{"compound": "Mg2TaWO6", "space_group": "R3", "method": "r2SCAN+U", "Ta–O nearest-neighbor distance [angstrom]": 1.96, "Mg–O nearest-neighbor distance [angstrom]": 2.00, "W–O nearest-neighbor distance [angstrom]": 2.12}
{"compound": "V12RhGa3", "space_group": "Pmmm", "method": "r2SCAN", "magnetic moment [μB per atom]": 0.00}
{"compound": "SrAuSb", "space_group": "P63/mmc", "method": "r2SCAN+rVV10", "principal component of the electric field gradient at the strontium site [×10²¹ V/m²]": 0.19, "strontium electric field gradient (EFG) asymmetry parameter": 0.00, "Sr quadrupolar coupling magnitude [MHz]": 1.41, "highest Sr NQR frequency [MHz]": 0.235, "principal component of the electric field gradient at the antimony site [×10²¹ V/m²]": -23.0, "antimony electric field gradient (EFG) asymmetry parameter": 0.00}
{"compound": "Ca4AgAuN", "space_group": "Cmcm", "method": "r2SCAN", "unscreened Drude plasma energy [eV]": 2.84, "unscreened plasma energy (minimum over polarisation directions) [eV]": 2.54, "first (lowest) plasmon energy [eV]": 7.04, "solar absorptance αs (opaque) [%]": 50, "luminous transmittance of a 10 nm thick film [%]": 51, "hyperbolic window width [eV]": 0.00}
{"compound": "LaMg6Si2", "space_group": "P4/mmm", "method": "r2SCAN", "plasma energy [eV]": 3.62, "root mean square (RMS) electron velocity on the Fermi surface [×10⁵ m/s]": 6.44, "ρ0 × λ [×10⁻¹⁶ Ω m²]": 26.6, "minimum plasma frequency [eV]": 3.57, "plasma frequency along the direction where it is highest [eV]": 3.72, "product of bulk resistivity and mean free path (ρ0λ) along the optimal axis [×10⁻¹⁶ Ω m²]": 24.0}
{"compound": "Cu13Al3", "space_group": "Amm2", "method": "r2SCAN", "Cu 3d orbital occupancy per atom": 9.8, "centre of gravity of the occupied Cu 3d states with respect to the Fermi energy [eV]": -3.36, "Al 3p orbital occupancy per atom": 2.8, "centre of gravity of the occupied Al 3p states with respect to the Fermi energy [eV]": -4.24}
{"compound": "Ba2Cd2As3", "space_group": "C2/m", "method": "r2SCAN+rVV10", "Ba 5p orbital occupancy per atom": 6.0, "centroid of the occupied Ba 5p PDOS (E_VBM = 0) [eV]": -13.56, "Cd 4d orbital occupancy per atom": 10, "centroid of the occupied Cd 4d PDOS (E_VBM = 0) [eV]": -8.98, "As 4s orbital occupancy per atom": 1.8, "centroid of the occupied As 4s PDOS (E_VBM = 0) [eV]": -10.38}
{"compound": "Fe5Ni2Ir", "space_group": "I4/mmm", "method": "r2SCAN", "spectral position of the reflectivity minimum [nm]": 430, "reflectivity at the dip [%]": 50}